We ran rev-vdW-DF2 with spin-orbit coupling on a 6-layer stack of MoS2 in AbA BcB AbA CaC BcB CaC stacking (sites lettered from the bottom, anions in capitals) (remark: not checked against measurements) and found that its share of the valence band maximum on layer 6 from the bottom is 0.00 %, its conduction band minimum relative to the vacuum above (at 0.56 of the way from Γ to K) is -4.608 eV, its share of the conduction band minimum on layer 1 from the bottom is 1 %, its share of the conduction band minimum on layer 2 from the bottom is 3 %, its share of the conduction band minimum on layer 3 from the bottom is 11 % and its share of the conduction band minimum on layer 4 from the bottom is 29 %. When a 6-layer stack of BN in Ab Bc Ca Ab Bc Ab stacking (atomic planes listed from the bottom, A/B/C for anions and a/b/c for cations) is calculated with r²SCAN+rVV10 (remark: not checked against measurements), the share of the valence band maximum on layer 6 from the bottom is 0.00 %, the conduction band minimum relative to the vacuum above (at M) is -1.226 eV, the share of the conduction band minimum on layer 1 from the bottom is 1 %, the share of the conduction band minimum on layer 2 from the bottom is 5 %, the share of the conduction band minimum on layer 3 from the bottom is 17 % and the share of the conduction band minimum on layer 4 from the bottom is 31 %.